Simulation summary

At the r2SCAN level, cubic Sc6IrZnO in #216 shows a shear modulus of elasticity of 33 GPa and an E-modulus of 90 GPa.
According to r2SCAN+D4, rhombohedral Ta8Al in #148 has a shear modulus of elasticity of 54 GPa and an E-modulus of 147 GPa.
According to r2SCAN+D4, triclinic ScGeTe4 in #2 has a shear modulus of elasticity of 8 GPa and an E-modulus of 22 GPa.
At the r2SCAN level, rhombohedral Mn7F16 in #148 shows a shear modulus of elasticity of 25 GPa and an E-modulus of 66 GPa.